Compound; Space group; System; Functional; Result
NbTiO₄; I4̄m2, no. 119; -; PBEsol; "cell length a 3.904 Å; lattice parameter c 9.552 Å; volumetric mass density 4.672 g cm⁻³; ⟨dNN⟩ 1.988 Å; minimum distance between any two atoms 1.988 Å"
Nb₂AsP; P1, no. 1; substitutional Mo on the Nb site (Mo_{Nb}) (site 2 of 4), 1 in 12; r²SCAN; "cell length a 3.382 Å; unit cell dimension b 6.251 Å; lattice parameter c 6.801 Å; average distance from the dopant site to its 6 nearest neighbors 2.551 Å; volumetric strain based on volume per atom -0.872 %"
Mg4TeSe3; R3m; under -3% of biaxial strain in the (0001) plane (on the ordered crystal's own axes); PBE; "cell length a 4.197 Å; lattice parameter c 43.46 Å"
Zn₃Mg₃TeSe₅; P31m, no. 157; substitutional Sb on the Se site (Sb_{Se}) (next to 1 Mg and 3 Zn), 20% Sb; r²SCAN; "cell length a 7.228 Å; lattice parameter c 7.022 Å; average distance from the dopant site to its 4 nearest neighbors 2.670 Å; volumetric strain based on volume per atom 4.034 %"
Si₃C; C2/m, no. 12; substitutional B on the C site (B_{C}), 12.5% B; r²SCAN; "cell length a 11.72 Å; unit cell dimension b 3.398 Å; lattice parameter c 6.138 Å; mean nearest-neighbor distance dNN of the dopant site 1.706 Å; volumetric strain based on volume per atom 0.193 %"
MgTe; I4/mmm; under +1.5% of biaxial strain in the (001) plane; PBEsol; "cell length a 4.239 Å; lattice parameter c 5.862 Å"
HfNF; F4̄3m, no. 216; substitutional Zr on the Hf site (Zr_{Hf}), 1 in 16; PBEsol; "cell length a 5.128 Å; average distance from the dopant site to its 8 nearest neighbors 2.229 Å; volumetric strain based on volume per atom 0.089 %"
Al₂InSb₃; P3m1, no. 156; substitutional Zn on the In site (Zn_{In}) (site 2 of 2), 16.7% Zn; PBEsol; "cell length a 4.393 Å; lattice parameter c 21.89 Å; average distance from the dopant site to its 4 nearest neighbors 2.599 Å; volumetric strain based on volume per atom -1.651 %"